DFT results

r2SCAN predicts that polar orthorhombic (Pca21) ZrO2 with Y on 6.25% of the cation sites and compensating vacancies on 1.56% of the O sites ((001) film at 0% biaxial strain, one quasi-random Zr30Y2O63 cell, lowest unconstrained path found for polarization reversal in 32 formula units) (remark: not checked against measurements) has an energy barrier for polarization reversal of 28.1 meV per formula unit.
r2SCAN predicts that interstitial H next to interstitial O in alpha-quartz SiO2 (P3221) (charge +1) has a Bader charge of one Si atom 2.8 Å from the defect center of 3.23 e, a Bader charge of one O atom 2.9 Å from the defect center of -1.61 e, a Bader charge of one Si atom 2.9 Å from the defect center of 3.23 e, a mean Bader charge on 2 O atoms at 3.0 Å from the defect centre of -1.62 e, a mean Bader charge on 2 O atoms at 3.1 Å from the defect centre of -1.61 e and a Bader charge of one Si atom 3.1 Å from the defect center of 3.23 e.
ωB97M-V/SMD//B3LYP-D4 with no outer waters gives aqueous [Ni(HO2)(OH)(H2O)4] (octahedral, triplet, ligand bound by 1 O, protonated at O; ligand, in any protonation state: peroxide) a highest occupied MO energy of -8.545 eV, an orbital energy of the possibly diffuse LUMO of 0.622 eV, an implicit solvation energy of -203.0 kJ/mol and a μ of 11.97 D.
scalar-relativistic r2SCAN predicts that the sulfur–antimony neutral-atom pair in isolation (lowest electronic state found, the interaction energy over the bare nuclei's repulsion) (remark: not checked against measurements) has a φ(r = 0.6 Å) of 0.0453, a φ(r = 0.7 Å) of 0.0317, a φ(r = 0.8 Å) of 0.0220, a φ(r = 0.9 Å) of 0.0157, a φ(r = 1 Å) of 0.0115 and a φ(r = 1.1 Å) of 0.00845.